{"formula": "SrPtAuSn2", "sg": "P4/nmm", "case": "(100) surface, 4.7 Å film", "xc": "BLYP", "work function [eV]": 2.88}
{"formula": "PtPdSe4", "sg": "C2/m", "case": "sheet, 2 layers", "xc": "OFR2", "work function [eV]": 4.95}
{"formula": "CrMoW", "case": "(100) thin film, about 9 Å thick (on the ordered crystal's own axes), with V for the outermost Cr", "xc": "DFT (PBEsol)", "work function [eV]": 4.16}
{"formula": "rhombohedral CoRu4(10-11)", "sg": "R-3m", "case": "9.1 Å film", "xc": "DFT (PBEsol)", "work function [eV]": 4.59}